First-principles data

r²SCAN run on coincidence interface of B20 CoSi(001) with Ti-terminated TiN(111), 6:15 heterointerface supercell, azimuthal angle 0°, misfit strain of 1.5% and -2.4% accommodated in TiN (remark: this method missed its lab check; an idealized interface; the interface was relaxed in a higher electronic state) finished: adhesion energy = 3.92 J m-2
r2SCAN+rVV10 run on the coincidence interface of W(110) with N-terminated TiN(111), matched at 14:13 surface cells, rotated by 0.8°, TiN strained by 0.8% and -2.2% (remark: the same calculation in r2SCAN missed its lab check; an idealized interface) finished: adhesion energy = 5.35 J m-2, work of separation W_sep without interfacial atom transfer = 5.69 J m-2
GGA-PBEsol run on fcc Rh(111) / 4 atomic planes of fcc Al(111) / fcc Rh(111) junction, ordered from bottom to top, strained by ≤ 3.2%, parallel close-packed rows, top and bottom leads aligned (remark: the same calculation in r2SCAN missed its lab check; an idealized interface) finished: work of adhesion between the Al and the upper Rh = 5.19 J m-2
r²SCAN run on interface between fcc Cu(111) and CrB-type HfAl(001), bottom layer named first, 19:6 surface-cell coincidence, residual strain ≤ 1.7%, close-packed rows at 10° to those of the preceding crystal (remark: this method missed its lab check; an idealized interface) finished: work of adhesion between the lower Cu and the upper HfAl = 2.93 J m-2